We ran r2SCAN on Fe4Al3 intermetallic (space group No. 139) (+1.5% uniaxial strain along [001]) and found that its mean transverse strain is -0.509 %.

We ran LDA on strontium manganese oxide (Sr2MnO3) (space group No. 71) and found that its net moment is 0.57 μB/atom.